First-principles data

- Li4MnFe3As4O16 (space group No. 6): hybrid DFT (HSE06) (remark: not the ground state) calculated band gap E_g 2.44 eV
- K3Mg2CdF9 (space group P-3m1): MS2 calculated band gap E_g 5.83 eV
- VNiSi(110) (space group No. 216), film thickness 7.8 Å: WC (remark: doubtful: so small a gap may close between the k-points) calculated band gap E_g 0.02 eV
- HfGeO4 (hafnium germanate) (space group No. 13), (001) face, film thickness 4.9 Å: DFT-PBEsol calculated band gap E_g 2.63 eV